First-principles data

1. gas-phase dissociative electron attachment e⁻ + PH2(NEtMe) → PH(NEtMe) + H⁻: B2GP-PLYP-D3(BJ)//ωB97X-D3(BJ) (remark: not checked against measurements) minimum energy thermochemically required for the reaction at 0 K 2.52 eV
2. SiC (space group P63mc), V on Si's site at the C core of the basal 30° Shockley partial, 4H polytype, Burgers vector 1/3⟨1-100⟩, line along ⟨11-20⟩, glide plane (0001), core structure: glide set, with its core atoms paired along the line, one defect per 12.3 Å of line: DFT-r2SCAN (remark: this method missed its lab check in Si) defect–dislocation binding energy for q = 0, positive for attraction 0.79 eV, defect–dislocation binding energy for q = +1, positive for attraction 0.41 eV, defect–dislocation binding energy for q = -1, positive for attraction 1.13 eV
3. gaseous HfCl3(NC4H8), name: trichloro(pyrrolidino)hafnium: ωB97M-V without VV10//ωB97X-D3(BJ) (remark: not checked against measurements) static isotropic electronic polarizability α_iso 20.1 Å^3
4. wurtzite AlN with 8.33% Ga and 8.33% La on the cation sublattice, cell and ions relaxed to zero stress, single Al40Ga4La4N48 SQS cell: r²SCAN+rVV10 mean Z*⊥(N), perpendicular to c -2.69 e, mean Z*∥(N), parallel to c -2.81 e
5. bare W(110), bis(tert-butylimido)bis(dimethylamido)molybdenum adsorbed on a full inhibitor layer of butanethiol (bound by BuSH → C4H9* + S* + ½ H2; 2.7 per nm²), less one molecule per cell,, 1.48 nm² cell, gas at 10 Pa: transition-state theory on rev-vdW-DF2//r²SCAN+rVV10 (remark: not checked against measurements; with estimated vibrations) log₁₀ of the equilibrium fractional surface coverage of the undissociated molecule at 250 °C, reactions excluded -8.0
6. GaAs (space group F-43m) doped with 6.9×10²⁰ cm⁻³ O occupying 3.12% of the As sublattice, periodic charge-neutral doping, pristine r2SCAN lattice constants, SOC not included: HSE06 on r²SCAN geometries (remark: not checked against measurements; its carriers are neither clearly free nor bound) calculated mean energy of the in-gap impurity band above the valence band maximum 1.09 eV, calculated bottom of the impurity band in the band gap, measured from the valence band maximum 0.35 eV, calculated top of the impurity band in the band gap, measured from the valence band maximum 1.20 eV, degree of filling of the impurity band in the forbidden gap 50 %, O character of the in-gap impurity band 7 %, weight of the in-gap impurity band on the neighbors of O 33 %
7. *CH3CHO → *CH3CO + *H over Ir(211): r²SCAN+rVV10//rev-vdW-DF2 (remark: the same calculation in rev-vdW-DF2 missed its lab check) forward activation barrier from the adsorbed reactant 0.00 eV, Ea,app (from the gas-phase reactant) -1.92 eV
8. orthorhombic NbRh (space group Pmma, orthorhombic): DFT-r2SCAN (remark: not checked against measurements; the lattice has imaginary phonons at 295 K in one or more functionals) PDOS_Nb-s(EF)/ΣPDOS(EF) 5 %, Nb p-orbital share of the PDOS at EF 2 %, Nb d contribution to the projected density of states at the Fermi level 61 %, PDOS_Rh-s(EF)/ΣPDOS(EF) 3 %, Rh p-orbital share of the PDOS at EF 3 %, Rh d contribution to the projected density of states at the Fermi level 26 %
9. an O vacancy in amorphous In-Ga oxide (In:Ga = 1:2), 180-atom sample no. 4: HSE06 (relaxed in HSE06) (remark: a learned potential made the glass; not checked against measurements; corrected for the glass's own relaxation) percolation barrier for migration, referenced to the deepest site, charge +2 1.33 eV
10. the gas-phase reaction GaBr → Ga + Br: a collision-limit estimate on ωB97M(2)//PBE0-D3(BJ) (remark: not checked against measurements) log10 of the upper-bound first-order rate constant (s⁻¹) in the high-pressure limit at 200 °C -29.9, log10 of the upper-bound first-order rate constant (s⁻¹) in the high-pressure limit at 300 °C -22.1, log10 of the upper-bound first-order rate constant (s⁻¹) in the high-pressure limit at 400 °C -16.6
11. the reaction AlHI2* → AlI2* + H* on Al-terminated Al3Ta(110): harmonic transition-state theory on rev-vdW-DF2 (remark: this method missed its lab check on barriers) lg(k_fwd/s⁻¹) at 200 °C 6.5, lg(k_fwd/s⁻¹) at 300 °C 7.8, lg(k_fwd/s⁻¹) at 400 °C 8.7, log10 γ at 300 °C, γ = reaction probability per gas-surface collision 0.0
12. H_i in a-In-Ga-Zn-O (In:Ga:Zn = 5:1:3), EF at the CBM, referenced to ½H2: DFT-r2SCAN (remark: a learned potential made the glass; not checked against measurements) standard deviation over samples of the lowest formation energy among all sites, charge +1 0.17 eV, σ(E_f) across samples (lowest-energy site, q = -1, only the hydride for q = -1) 0.35 eV
13. hexagonal aluminum nitride (AlN) (space group P6_3mc, hexagonal), wurtzite phase, tensile loading in the [0001] direction under 8 GPa constant confining pressure, remaining stresses relaxed, stress and strain measured from the hydrostatically compressed state: DFT-r2SCAN lateral strain normal to both the tensile axis and [2-1-10] at 1% elongation -0.2 %, lateral strain normal to both the tensile axis and [2-1-10] at 2.5% elongation -0.5 %, lateral strain normal to both the tensile axis and [2-1-10] at 5% elongation -0.9 %, lateral strain normal to both the tensile axis and [2-1-10] at 7.5% elongation -1.2 %, lateral strain normal to both the tensile axis and [2-1-10] at 10% elongation -1.5 %, lateral strain normal to both the tensile axis and [2-1-10] at 12.5% elongation -1.6 %
14. amorphous indium gallium zinc oxide with an atomic ratio of In:Ga:Zn = 1:4:1, random atom, free of defects: HSE06 ΔSCF on r²SCAN geometries (remark: not checked against measurements; a learned potential made the glass) shift in In 3d core-electron binding energy (ΔCEBE) from the In average of the film without defects, maximum of 4 sites 0.13 eV, In 3d XPS BE shift variability between sites (1 SD, n = 4) 0.27 eV, O 1s BE shift vs. the defect-free film's O mean (average of 16 sites) 0.19 eV, O 1s BE shift vs. the defect-free film's O mean (lowest of 16 sites) -0.41 eV, shift in O 1s core-electron binding energy (ΔCEBE) from the O average of the film without defects, maximum of 16 sites 1.12 eV, O 1s XPS BE shift variability between sites (1 SD, n = 16) 0.44 eV
15. wurtzite Al0.75Sc0.25N with 2.08% Zn and 2.08% Zr on the cation sublattice, cell and ions relaxed to zero stress, single Al34Sc12ZrZnN48 SQS cell: r²SCAN+rVV10 mean Al charge state from Bader partitioning, positive for electron loss 2.49 e, mean Sc charge state from Bader partitioning, positive for electron loss 1.89 e, mean Zn charge state from Bader partitioning, positive for electron loss 1.08 e, mean Zr charge state from Bader partitioning, positive for electron loss 2.32 e, mean N charge state from Bader partitioning, positive for electron loss -2.31 e
16. aniline adsorbed on amorphous Al2O3 with 7.2 F per nm², molecular adsorption, coverage 0.90 nm⁻²: rev-vdW-DF2//r²SCAN+rVV10 (remark: not checked against measurements; one small patch, and a learned potential made the glass; the surface is metastable, as it has a lower form; a bond of the surface opens) adsorption energy E_ads (negative = exothermic) -1.87 eV
17. gas-phase dissociative ionization e⁻ + SiH2(NMe2)2 → SiH(NMe2)2⁺ + H + 2 e⁻: B2GP-PLYP-D3(BJ)//ωB97X-D3(BJ) (remark: not checked against measurements) minimum energy thermochemically required for the reaction at 0 K 9.17 eV
18. 0.25 ML O(hcp)/Ru(0001)-(2×2), intact adsorbed SiMe3(NMe2), adsorption density 0.99 nm⁻²: r²SCAN on r²SCAN+rVV10 geometries work function of the adsorbate-covered surface 4.01 eV
19. Al (space group Fm-3m), cleavage through a sheet of Rh on Al sites in the (111) plane, 3.63 Rh per nm² or 1 per 4 primitive cells of the plane, neutral cell, cut between atomic planes 2.30 Å apart: DFT-r2SCAN (remark: not checked against measurements) relaxed cleavage energy (sum over both faces) 1.943 J m-2
20. the gas-phase dissociative electron attachment e⁻ + Si(NMe2)4 → Si(NMe2)3 + NMe2⁻: ωB97M-V//ωB97X-D3(BJ) (remark: not checked against measurements) minimum energy thermochemically required for the reaction at 0 K 3.85 eV
21. gaseous MoBr2(CO)3⁺, doublet, cation of: dibromotricarbonylmolybdenum: r²SCAN-D4//ωB97X-D3(BJ) E_elec(S = 3/2) − E_elec(S = 1/2) 0.40 eV
22. MoP (space group P-6m2): PBEsol + Boltzmann transport with electron-phonon scattering (remark: the same calculation in r2SCAN missed its lab check) ρph along the a axis at 295 K 11.2 μΩ cm, c-axis phonon-limited resistivity at 295 K 8.17 μΩ cm, phonon-limited electrical resistivity at 295 K from the direction-averaged conductivity 9.95 μΩ cm, phonon-limited electron mean free path at 295 K, calculated as ρλ divided by the phonon-limited resistivity 11.0 nm
23. hydroxylated (101) face of α-cristobalite (SiO2) bearing 4.9 Q³ silanols per nm², etch step (*NH)(*O)2SiF + HF(g) + HF(g) → (*NH)(*O)SiF2 + *OH + HF(g) (HF breaking the Si-O back bond, with a second HF as the proton's relay; NH in place of one of the site's O neighbours), supercell cross-section 1.63 nm²: HSE06-D3(BJ)//r²SCAN+rVV10 with a ωB97M-V cluster correction (remark: not checked against measurements; a better way to the gas may need less) desorption energy of the gas-phase product 0.49 eV
24. layer of I adatoms on the Si-terminated (10-11) surface of hexagonal MoSi2, cell cross-section 1.07 nm^2: rev-vdW-DF2 (remark: the surface itself rearranges) WF at 7.5 per nm² 5.00 eV, Bader net charge per adsorbed species (mean) at 7.5/nm² -0.34 e, WF at 8.4 per nm² 4.95 eV, Bader net charge per adsorbed species (mean) at 8.4/nm² -0.34 e